Formula & Space group & System & Method & Remark & Ionization energy [eV] \\
\hline
alpha-NaSbS2(0 0 1) & - & thickness t = 14.2 Å & DFT-PBEsol & - & 4.57 \\
BiInSe3 & Pnma & (100) surface, 4.9 Å film & WC & - & 5.56 \\
Mo3S2Se4 & Cm & 2D form, layer number N = 1 & HISS & doubtful & 5.86 \\
H3OBr & R3m & 2D form, 2L & rVV10 & doubtful & 7.63 \\
CoSrAsO6(11-20) & P312 & thickness t = 7.3 Å & r²SCAN+rVV10 & - & 7.11 \\
AgRbH2Br4(1 0 0) & I222 & thickness t = 9.2 Å & DFT-r2SCAN & - & 5.80 \\
PbO2(1 1 0) & I4/m & thickness t = 15.9 Å & rSCAN & - & 8.07 \\
BiMgS2Br & - & film, in (100) orientation,, roughly 13 angstroms thick, using the ordered phase's crystallographic axes, outermost bismuth atoms replaced by indium & DFT-HSE06 & - & 5.89 \\
CuThPO(1 0 0) & P4/nmm & thickness t = 3.9 Å & DFT-r2SCAN & - & 3.88 \\
TiTl2LiCl6(10-10) & R-3 & thickness t = 4.0 Å & DFT-r2SCAN & - & 4.69 \\
Hf3S2SeTe3 & R3 & 2D form, 4L & DFT-r2SCAN & - & 4.83 \\
Ba4SbBr5(1 1 0) & C2/m & thickness t = 19.0 Å & DFT-r2SCAN & - & 4.02 \\